Calculated properties

r2SCAN + T-matrix predicts that tungsten replacing silicon in beta-SiC (charge +2) (remark: not checked against measurements; the defect's scattering is probably a little low; a charged defect's resonance can depend on the cell's size) has a lowest resonant phonon-scattering frequency (sharp or broad, from the scattering phase shifts) of 4.2 THz.